The mean line of the regular W atoms inside the electrode in a stack of monoclinic HfO2(010) between W(110) electrodes was studied in PBEsol on r2SCAN geometries (remark: one small model of the interface), where its site-to-site standard deviation of the initial-state W 4f binding energy shift equals 0.02 eV.
Within PBEsol on HSE06+D3(BJ) geometries, the mean line of the regular W atoms inside the monolayer WSe2 in a stack of h-BN on monolayer WSe2 (remark: one small model of the interface) is found to have a site-to-site standard deviation of the initial-state W 4f binding energy shift of 0.01 eV.